First-principles data

lithium fluoride by r2SCAN, Reuss's bound at 300 K -> r2SCAN Reuss-averaged bulk modulus at 300 K 66.4 GPa; vs observed: bulk modulus = 66.51 GPa (NaCl structure, ultrasonic)
Cs2PbF6 in No. 186 by r²SCAN -> average volume per atom 20.8 A^3/atom
NaAcO2 in C2/c by DD-r2SCANH with spin-orbit coupling -> minimum direct energy gap less the fundamental gap with the dielectric-dependent hybrid DD-r²SCANH 0.18 eV
Li7Y3Ag2P6 in No. 157 by r2SCAN+rVV10 -> formation energy with respect to competing phases 19 meV/atom